First-principles data

compound	symmetry	functional	enthalpy of mixing ΔH_mix from the I-42m end members Rb2HgGeSe4 and Cs2HgGeSe4 [meV per atom]
CsRbHgGeSe4	I222, #23	HSE12	1.775